First-principles data

orthorhombic AuBiOTe (Cmme), at 4.5 GPa | DFT-PBEsol | DOS near EF (about ±0.2 eV) 0.025 states/eV per atom
tetragonal SrCuSn2Si (I4mm) | optB86b-vdW | V/N 23 Å3/atom